| compound | case | method | remark | adsorption energy (negative if bound) [eV] |
|---|---|---|---|---|
| NH<sub>2</sub>/a-Al<sub>2</sub>O<sub>3</sub> (7.2 F nm⁻²) | coverage 0.90 per nm², intact | r2SCAN+rVV10 | not checked against measurements; one small patch, and a learned potential made the glass; the surface is metastable, as it has a lower form | -1.50 |
| Pt(MeCp)Me3 adsorbed on TiN(111), with a full layer of NH in the places of the next N | coverage 1.08 per nm², intact | vdW-DF2 | not checked against measurements; an idealized termination | -0.63 |
| HfCp2Cl2 adsorbed on hydroxylated anatase TiO2(001), with 4.7 terminal OH per nm² | coverage 0.78 per nm², intact | rev-vdW-DF2//r2SCAN+rVV10 | not checked against measurements; the real surface's reconstruction is left out | -0.84 |
| HCN on unpassivated, bare Cu(111) | coverage 1.14 per nm², intact | vdW-DF2 | the same calculation in r2SCAN+rVV10 missed its lab check | -0.15 |